{"formula": "Zn2PS4", "sg": "I-42m, tetragonal", "case": "same cell size and shape as Cu2PS4", "xc": "r2SCAN+D3(BJ)-ATM", "calculated band gap [eV]": 0.0}
{"formula": "Al5As4Sb", "sg": "R3m, rhombohedral", "xc": "r2SCAN meta-GGA", "lowest optical phonon at the zone centre (negative if imaginary) [cm⁻¹]": 47.31}
{"formula": "InAl2P2As", "sg": "I-4m2, tetragonal", "case": "-2.4% uniaxial deformation along [110]", "xc": "r2SCAN meta-GGA", "mean transverse strain [%]": 0.831}
{"formula": "Ge7C", "sg": "Amm2", "xc": "HSE06 hybrid DFT", "density of states within about 0.2 eV of the Fermi level [states/eV per atom]": 0.055, "shear modulus (Hill average) [GPa]": 59.09, "Young's modulus (Hill average) [GPa]": 143.2, "Poisson's ratio (Hill average)": 0.212, "Vickers hardness (empirical estimate) [GPa]": 8.923, "longitudinal speed of sound in a polycrystal [km/s]": 5.467}
{"formula": "Ti-Cu-Al compound Ti2CuAl", "sg": "P4/mmm, tetragonal", "xc": "r2SCAN meta-GGA", "formation energy [eV per atom]": -0.3}
{"formula": "IrPtAl2", "sg": "Pmmm", "xc": "mBEEF", "formation energy [eV per atom]": -1.1}
{"formula": "Ag-Mg-Ga compound AgMg2Ga", "sg": "R3m, rhombohedral", "xc": "DFT (PBEsol)", "remark": "doubtful", "density of states within about 0.2 eV of the Fermi level [states/eV per atom]": 0.333}
{"formula": "Ag4SrP2", "sg": "R-3m", "xc": "HSE06 hybrid DFT", "elastic constant C33 [GPa]": 99.31, "elastic constant C44 [GPa]": 23.92, "Poisson's ratio (Hill average)": 0.329, "longitudinal speed of sound in a polycrystal [km/s]": 3.880, "transverse speed of sound in a polycrystal [km/s]": 1.960, "elastic Debye temperature [K]": 241.0}
{"formula": "Nb-Ni compound NbNi3", "sg": "Pm-3n, cubic", "xc": "r2SCAN meta-GGA", "density [g/cm³]": 9.082, "mean distance to the nearest neighbour [Å]": 2.376, "lattice constant a [Å]": 4.616, "mean distance from the Nb site to its 12 nearest neighbours [Å]": 2.580}
{"formula": "Zr3S3SeTe2", "sg": "Cm, monoclinic", "case": "+3% (001) biaxial strain", "xc": "rVV10", "volume [Å³ per atom]": 28}
{"formula": "LiHfNO", "sg": "P-6m2, hexagonal", "xc": "r2SCAN meta-GGA", "formation energy [eV per atom]": -2.4}
{"formula": "HfNi3", "sg": "Pm-3m", "xc": "HISS", "bulk modulus [GPa]": 203}
{"formula": "Pt-Ag-Zn compound PtAg3Zn4", "sg": "P4/mmm, tetragonal", "xc": "HSE06 hybrid DFT", "remark": "doubtful: it includes the strain energy of another functional's geometry", "formation energy [eV per atom]": -0.2}
{"formula": "In2Ga6Se7S", "sg": "P3m1", "xc": "rVV10", "shear modulus (Hill average) [GPa]": 15.87, "Young's modulus (Hill average) [GPa]": 40.52, "elastic constant C11 [GPa]": 77.71, "elastic constant C12 [GPa]": 22.81, "elastic constant C13 [GPa]": 12.79}
{"formula": "AlB3P3As", "sg": "Pm, monoclinic", "xc": "r2SCAN meta-GGA", "electron effective mass [electron masses]": 0.35}
{"formula": "Au2ZnCl4", "sg": "I-42m", "xc": "PET-OMat-S (machine-learned potential)", "remark": "without LO-TO splitting", "highest zone-center phonon [cm⁻¹]": 262}